compound & case & functional & Wiberg bond index (WBI) between Cu and F & WBO(Cu–OH) \\
\hline
[CuF$_3$(OH)]²⁻ dianion in the aqueous phase & square planar, doublet & ωB97M-V/SMD//B3LYP-D4 with no outer waters & 0.20 & 0.29 \\